DFT results

## ZnPbSi (space group F-43m)
r2SCAN results
calculated band-gap energy: 0.00 eV

## trigonal ordered Sn0.5Ge0.25Si0.25(10-10) surface (space group P-3m1, #164), 14.6 Å layer with hydrogen surface passivation
LDA results
calculated band-gap energy: 0.00 eV

## triclinic CdAlCl4 (space group P-1, #2), sheet, 1 monolayer
HSE06+D3 results
calculated band-gap energy: 3.97 eV

## CaMgF4, (001) film, ≈8-Å-thick layer, indices in the ordered crystal's lattice basis
HSEsol results
calculated band-gap energy: 8.02 eV

## tetragonal MgYPd2(110) surface (space group P4/mmm, #123), thickness t = 7.1 Å
LDA results
calculated band-gap energy: 0.00 eV

## monoclinic Sr5N2S2(010) surface (space group C2/m, #12), thickness t = 4.9 Å
HISS results
calculated band-gap energy: 1.95 eV

## hexagonal Cr3Fe3GeAs2 (space group P-62m, #189)
HSE06 results
calculated band-gap energy: 0.00 eV

## Cu8Si (space group I4/mmm), (110) surface, 16.0 Å film
HSE06 results
calculated band-gap energy: 0.00 eV

## trigonal YGaGe(11-20) surface (space group P3m1, #156), thickness t = 6.2 Å
HISS results
calculated band-gap energy: 0.00 eV

## orthorhombic PbCd3SSe3 (space group Pmm2, #25)
HSE06 results
calculated band-gap energy: 1.58 eV

## monoclinic HfTiVS4Te2 (space group Cm, #8)
HSE06+D3(BJ) results
calculated band-gap energy: 0.00 eV

## tetragonal Y2NbVO8 (space group I-4m2, #119)
HSE06 results
calculated band-gap energy: 5.03 eV